Computed values

When Na3Np2NbN6 in P-1 is calculated with DFT-r2SCAN, the EFG V<sub>zz</sub> (Nb) is 7.90 ×10²¹ V/m², the Nb-site field-gradient asymmetry parameter is 0.73, the Nb quadrupolar coupling constant C<sub>Q</sub> (absolute value) is 61.1 MHz and the highest-frequency Nb NQR line is 9.73 MHz. We ran r2SCAN+rVV10 on Tl<sub>4</sub>PbSe<sub>3</sub> in I4/mcm, no. 140 and found that its C11 is 63.6 GPa, its C12 is 28.7 GPa, its C13 is 27.9 GPa, its C33 is 55.7 GPa, its C44 is 20.6 GPa and its C66 is 18.4 GPa. We ran DFT-r2SCAN on BaPd<sub>5</sub>Bi<sub>2</sub> in Immm, no. 71 and found that its mass per unit volume is 10.3 g/cm^3. We ran DFT-r2SCAN on La<sub>6</sub>CoRuIn<sub>2</sub> in Fm-3m, no. 225 and found that its optical dielectric constant (real part, 633 nm) is -2.5 and its imaginary part of the dielectric constant at a wavelength of 633 nm is 16. We ran r2SCAN+U shifted to the HSE06 gap on BaFe2(P2O7)F2 in Pmmn and found that its photon energy hν at the 1 per micron onset of direct absorption is 4.26 eV, its computed onset–gap separation (E<sub>onset</sub> − E<sub>gap</sub>) is 0.11 eV, its photon energy hν at the 10 per micron onset of direct absorption is 7.17 eV, its coefficient of direct absorption for 589 nm light is 0.00 per μm and its ideal solar cell efficiency η (thickness L = 0.5 μm, direct absorption) is 0.0 %. We ran r2SCAN shifted to the HSE06 gap on K<sub>6</sub>BrF<sub>5</sub> in C2/m, no. 12 and found that its RI (long-wavelength limit) is 1.45, its ε<sub>∞</sub> is 2.11, its real refractive index (589 nm) is 1.46, its long-wavelength birefringence is 0.002, its Δn(589 nm) is 0.003 and its Abbe number is 65. We ran DFT-r2SCAN on Ti<sub>2</sub>FeB<sub>2</sub> in Cmmm, no. 65 and found that its lightness in the CIE L*a*b* color space is 76, its redness (a*) is 1, its CIE b* is -1 and its CIELAB chroma C* is 1. When ScNiZn<sub>5</sub> in P4/mmm, no. 123 is calculated with DFT-r2SCAN, the modulus of rigidity (G) is 45.3 GPa, the Young's modulus E is 117 GPa, the negative ratio of transverse to axial strain is 0.29, the mass per unit volume is 6.59 g/cm^3, the inverse volume compressibility is 94.4 GPa and the universal anisotropy index (5G_V/G<sub>R</sub> + K<sub>V</sub>/K<sub>R</sub> − 6) is 0.76. We ran DFT-r2SCAN on MnFe<sub>5</sub> in Cm, no. 8 and found that its DOS at the Fermi level is 0.67 per eV per atom. When BiSbTe<sub>2</sub>S in R3m, no. 160 is calculated with r2SCAN+rVV10, the in-plane (ab) hole effective mass is 0.26 m0 and the hole effective mass along [001] is 0.21 m0. When Sr<sub>2</sub>Zn<sub>4</sub>GaSi<sub>3</sub> in P-4m2, no. 115 is calculated with DFT-r2SCAN, the maximum ρλ over the transport axes is 107 ×10⁻¹⁶ Ω m². We ran DFT-HSE06 on VOF3 in P212121 and found that its computed band gap E<sub>g</sub> is 4.92 eV.